DFT results

formula	space group	theory	E_f [eV atom⁻¹]
TaNbGeSi3	P4mm	DFT (PBEsol)	-0.47
sodium palladium platinum oxide NaPd₂PtO₆	Cmmm	DFT (r2SCAN)	-0.75
nickel platinum oxide NiPtO₃	C2/m	r2SCAN+U	-0.84
La₂Ba₂NaAsS₄	C2/m	DFT (r2SCAN)	-2.13
NbGa2Al	I4/mmm	DFT (r2SCAN)	-0.37
manganese iron oxide Mn₂FeO₃	P2	r2SCAN+U	-1.79
Ti2V2O9	C2/c	r2SCAN+U	-2.73
zinc beryllium oxide ZnBe₂O₃	I4̄m2	hybrid DFT (HSE06)	-2.32
scandium aluminum nitride Sc₃Al₁₇N₁₇	P3m1	DFT (r2SCAN)	-1.53
LiSrAgSiS4	I-4	HSE06+D3	-1.32
intermetallic BaPt₂Au	R3̄m	DFT (PBEsol)	-0.52
CdSb2Br2	R-3m	r2SCAN+D4	-0.60
ThBiLa₃O₄Te	P4mm	hybrid DFT (HSE06)	-2.99
Sc2HfPt3	Cmcm	DFT (r2SCAN)	-1.26
ScNb₂MoC₃H	R3m	DFT (PBEsol)	-0.51
BaHfP2	I-42d	HSEsol	-1.03